Simulation summary

| Crystal | System | Theory | Remark | Result |
|---|---|---|---|---|
| F-transfer step from adsorbed SiFCH₃ to the W(110) surface, SiFCH₃* → SiCH₃* + F* | - | rev-vdW-DF2 | - | Si-F distance in the transition state (breaking bond) 2.10 Å; magnitude of the transition state's imaginary frequency (rigid slab) 161 cm-1; net Bader charge on the adsorbate in the transition state -0.53 e; zero-point correction to the forward barrier -0.01 eV |
| Si–O bond cleavage in Si(OH)₂F-OSiH₃ (SiO₂ cluster model) by HO₂⁻ in aqueous solution with the anion's O–O bond left intact | associative pathway, 3 additional explicit waters, etchant concentration 1 mol/L | PBE0-D3(BJ)/SMD//B3LYP-D4 | this method missed its lab check | Gibbs energy barrier at 25 °C (largest rise from the reactants or any minimum reached first) 67.7 kJ/mol; log10 of the Eyring rate per bond in s⁻¹ (25 °C, 1 mol/L of etchant) 0.9 |
| clean C54-TiSi₂(001) surface | bis(cyclopentadienyl)dihydridomolybdenum adsorbed, 1.57 nm² supercell | r²SCAN+rVV10 | the adsorbed molecule has a nearly broken bond; the slab has a lower form | change in the cell's dipole moment on adsorption (positive if its positive end points outward) 0.19 e Å; change in work function on adsorption -0.25 eV; zero-point correction to the adsorption energy -0.06 eV; harmonic entropy of adsorption (250 °C, 1 bar) -194 J/(mol K) |
| vacuum-separated HfO₂ (010) slab containing 6 cation layers and constructed from the monoclinic structure (space group P21/c) | 26 Å² surface cell, 2 H₂O added to each of the top and bottom faces | r²SCAN+rVV10 | not checked against measurements | change from the bulk in the spacing between cation layers 1 and 2 (counted from the surface, mean of both faces) 0.2 %; change from the bulk in the spacing between cation layers 2 and 3 (counted from the surface, mean of both faces) 0.1 %; change from the bulk in the spacing between cation layers 3 and 4 (counted from the surface, mean of both faces) 0.0 % |